Calculated properties

r²SCAN+rVV10 on rev-vdW-DF2 geometries gives an ordered monolayer of the amine C18H39N (R-NH2 → RNH2*, R = octadecyl) on bare Cu(111) surface (4.55 molecules per nm², 1 per cell) (remark: this kind of calculation missed its lab check; such changes were mostly too negative) a WF shift vs. uncoated substrate of -2.89 eV.